DFT results

Compound & Space group & Functional & Remark & Pugh's ductility index (B/G) & Longitudinal wave velocity [km s⁻¹] & Transverse speed of sound [km s⁻¹] & Debye sound velocity vD [km s⁻¹] & θD [K] & Amorphous limit of the lattice thermal conductivity [W m-1 K-1] \\
\hline
Ti2CoIr9 & P4/mmm & r2SCAN & metallic, and in good metals electrons carry most of the heat & 1.78 & 5.49 & 3.12 & 3.46 & 427 & 1.1 \\
Rh5In4Sn & P4/mmm & r2SCAN & metallic, and in good metals electrons carry most of the heat & 2.96 & 4.72 & 2.28 & 2.56 & 299 & 0.80 \\
Y2NiS & Cmcm & r2SCAN & metallic, and in good metals electrons carry most of the heat & 1.96 & 5.24 & 2.89 & 3.22 & 348 & 0.81 \\
Y2FeAgC & P4/mmm & r2SCAN & metallic, and in good metals electrons carry most of the heat & 1.78 & 5.26 & 2.98 & 3.31 & 371 & 0.88 \\
YbPdZn & Pnma & r2SCAN & metallic, and in good metals electrons carry most of the heat & 3.36 & 3.43 & 1.58 & 1.78 & 198 & 0.51 \\
Rb3Nb(O2)4 & I-42m & r2SCAN & - & 2.18 & 3.73 & 1.99 & 2.22 & 259 & 0.66 \\
TaFe2B4 & Immm & r2SCAN & metallic, and in good metals electrons carry most of the heat & 1.25 & 7.52 & 4.69 & 5.16 & 749 & 2.2 \\
CaSc2SiN4 & Cmcm & r2SCAN & - & 1.49 & 9.37 & 5.58 & 6.18 & 808 & 2.2 \\
fergusonite DyNbO4 & - & r2SCAN & - & 2.41 & 5.79 & 2.99 & 3.35 & 433 & 1.2 \\
Na2Ga2GeS6 & Fdd2 & r2SCAN & - & 2.91 & 3.83 & 1.86 & 2.09 & 217 & 0.51 \\
NiTi2O2(PO4)2 & P2_1/c & r2SCAN+U & - & 1.85 & 7.46 & 4.18 & 4.66 & 614 & 1.7 \\
AgCu2SbSe4 & I-42m & r2SCAN & - & 3.14 & 3.81 & 1.80 & 2.03 & 209 & 0.49 \\
Ni2MnV3(PO4)6 & P1 & r2SCAN+U & - & 2.75 & 7.89 & 3.91 & 4.38 & 573 & 1.7 \\
C5H6OS2 & P2_1/c & r2SCAN+rVV10 & - & 2.26 & 3.44 & 1.81 & 2.03 & 273 & 0.80 \\
TbCoO3 & Pnma & r2SCAN+U & - & 2.01 & 6.54 & 3.58 & 3.99 & 546 & 1.6 \\
Sc4RhIr2Ga & R-3m & r2SCAN & metallic, and in good metals electrons carry most of the heat & 2.40 & 5.02 & 2.60 & 2.91 & 336 & 0.86 \\